First-principles data

1. a-InGaZnO4 at a low density of 5.24 g/cm³, O atom (bonded to 2 In, 1 Ga and 1 Zn; 2.87 Å from the defect) at an O vacancy holding two H (charge +2; as one H on metal and a hydroxyl; the missing O was bonded to 2 Ga and 1 Zn; nearest metals Ga at 1.9 Å, Ga at 1.9 Å, Zn at 2.6 Å, In at 3.6 Å and Ga at 3.8 Å): r2SCAN (remark: such values missed their lab check; a learned potential made the glass) ¹⁷O C_Q -2.33 MHz, quadrupolar asymmetry parameter ηQ 0.61